DFT results

With DFT (r2SCAN), we obtain for trigonal ordered Sn₁.₅Si₁.₅Pb in P3m1 a calculated band gap of 0.00 eV.

Calculations on rhombohedral Sc₂Rh₄ZnAl in R-3m (using the Sc₂Rh₄ZnSn cell parameters) with DFT (r2SCAN) yield a calculated band gap of 0.00 eV.

With M06-SX, we obtain for Ba4SSe3 in Cmmm a calculated band gap of 2.97 eV.

With DFT (PBEsol), we obtain for triclinic CuClI in P1 (P1 configuration, 62% heteroatomic pairs) a calculated band gap of 0.00 eV.